Computed values

Crystal & Space group & Method & ΔE$_f$ [eV/atom] \\
\hline
Ba$_3$MnRu$_2$O$_9$ & R-3m & r2SCAN+U & -2.27 \\
YIrSi & P2$_1$3 & DFT-PBE & -0.98 \\
Lu2NiSb4 & P-4m2 & DFT-r2SCAN & -0.72 \\
Y2CuO4 & Cmce & DFT-r2SCAN & -2.97 \\
GdVRu$_4$Si$_3$ & P4/nmm & DFT-r2SCAN & -0.84 \\
La$_3$Zn$_8$ & Immm & DFT-PBE & -0.33 \\
V$_3$Ga$_2$B$_4$ & P-6m2 & DFT-PBE & -0.60 \\
Ba$_3$CoFe$_2$O$_9$ & P6$_3$mc & DFT-r2SCAN & -2.17 \\